First-principles data

| compound | system | theory | remark | result |
|---|---|---|---|---|
| amorphous ternary oxide containing gallium and zinc in a mole ratio of 5 to 1 | Ga atom (bonded to 5 O; 3.76 Å from the defect) at an O vacancy (charge +2; the missing O was bonded to 2 Ga and 1 Zn; nearest metals Ga at 1.6 Å, Ga at 2.4 Å, Zn at 2.8 Å, Ga at 3.4 Å and Ga at 3.6 Å) | r²SCAN | such values missed their lab check; a learned potential made the glass; the sign means little, as η is near 1 | NQCC C_Q for Ga-71 -13.7 MHz; quadrupolar asymmetry parameter ηQ 0.97 |
| amorphous ternary oxide containing indium and gallium in a mole ratio of 3 to 1 | Ga atom (bonded to 4 O; 3.54 Å from the defect) at an O vacancy (charge +2; the missing O was bonded to 2 In and 1 Ga; nearest metals Ga at 2.3 Å, In at 2.5 Å, In at 2.5 Å, Ga at 2.6 Å and In at 2.9 Å) | r²SCAN | such values missed their lab check; a learned potential made the glass | NQCC C_Q for Ga-71 12.1 MHz; quadrupolar asymmetry parameter ηQ 0.82 |
| amorphous ternary oxide containing gallium and zinc in a mole ratio of 1 to 2 | Ga atom (bonded to 4 O; 2.61 Å from the defect) at interstitial H (charge -1; as a hydroxyl; nearest metals Ga at 2.3 Å, Zn at 2.4 Å, Ga at 2.6 Å, Ga at 2.7 Å and Zn at 2.8 Å) | LAK on r²SCAN geometries | such values missed their lab check; a learned potential made the glass; it may ionize in a larger cell; metals trap two of the electrons, and in HSE06 such forms are almost never as stable as charge +1 | NQCC C_Q for Ga-71 22.8 MHz |
| amorphous ternary oxide containing indium and gallium in a mole ratio of 2 to 1 | Ga atom (bonded to 6 O; 3.67 Å from the defect) at an O vacancy holding one H (charge -1; as H on metal; the missing O was bonded to 2 In and 2 Ga; nearest metals In at 1.9 Å, Ga at 1.9 Å, Ga at 2.1 Å, In at 2.6 Å and Ga at 3.5 Å) | LAK on r²SCAN geometries | such values missed their lab check; a learned potential made the glass; metals trap two of the electrons, and in HSE06 such forms are almost never as stable as charge +1; the sign means little, as η is near 1 | NQCC C_Q for Ga-71 -16.5 MHz |